AlGaN$_{5}$Y$_{3}$ [Cm] by DFT (PBEsol) → atomic volume 12.4 A^3/atom
ScNbO4 [P21] by SevenNet-l3i5 (machine-learned potential) → atomic volume 11.3 A^3/atom
C$_{2}$SiW [P3m1] by DFT (LDA) → atomic volume 11.4 A^3/atom
CuInSe [Pma2] by rVV10 → formation energy from the elements -0.08 eV/atom
Ta4NbN5 [Amm2] by DFT (PBE) → density of states N(E) averaged over approximately E$_{F}$ ± 0.2 eV 0.041 states/eV per atom
AlCuRu [Fmmm], uniaxially strained by +2.4% along [001] by DFT (PBEsol) → density of states N(E) averaged over approximately E$_{F}$ ± 0.2 eV 0.655 states/eV per atom, strain energy 3.423 meV atom⁻¹, uniaxial stress (tension positive) 3.215 GPa
Sc2GeSiO7 [Cm] by hybrid DFT (HSE06) → calculated minimum direct band gap 6.718 eV
LiAg3Pd2H4 [Amm2], +1% uniaxial strain along [100] by DFT (r2SCAN) → distance from Pd to its farthest first-shell neighbor 1.701 angstrom
γ-tungsten trioxide by DFT (r2SCAN) (remark: doubtful: it includes the strain energy of another functional's geometry) → formation energy from the elements -2.27 eV/atom; vs experiment: formation enthalpy = -200.8 kcal/mol (yellow, 298 K)
Cu$_{5}$In$_{3}$O$_{4}$ [Cm] by DFT (r2SCAN) → formation energy from the elements -0.51 eV/atom
t-zirconia, uniaxially strained by -0.5% along [001] by DFT (PBEsol) → electron effective mass m* 0.75 mₑ
Al$_{2}$Ga$_{3}$InN$_{6}$ [R3], ε$_{biax}$ = +3% in the (0001) plane, all other strains zero by DFT (LDA) → directionally averaged hole effective mass (harmonic mean) 0.451 mₑ
As$_{2}$Ga$_{3}$Sb [P3m1] by DFT (PBE) → C$_{44}$ 30.95 GPa
BiInSe$_{4}$Sn, 2D slab by DFT (PBE) → mean nearest-neighbour (NN) spacing 2.875 angstrom, separation of the outermost nuclei along the surface normal 10.26 angstrom, lattice parameter along the a axis 4.149 angstrom, mean bond length between the In site and its 6 nearest neighbours 2.868 angstrom
ZnV2O6 [C2], +2.25% biaxial strain in the (001) plane by DFT (PBE) → directionally averaged hole effective mass (harmonic mean) 2.330 mₑ
γ-copper(I) bromide [F$\bar{4}$3m], (111)-plane biaxial strain: -1% by DFT (r2SCAN) → lowest zone-centre optic mode frequency (negative when imaginary) 133.3 cm^-1